Q: What does r2SCAN on HSE06 geometries give for aluminum at the lanthanum position complexed with germanium at the lanthanum position in hexagonal lanthana in #164 (charge 0, spin 1/2, about C1 symmetry, nucleus: La with 7 O at 2.34 to 2.76 Å, 3.8 Å from the atom with the most spin, mean of 2 alike) (remark: this charge is never the stable one)?
A: The atomic spin population (Voronoi partitioning) is 0.006 electrons.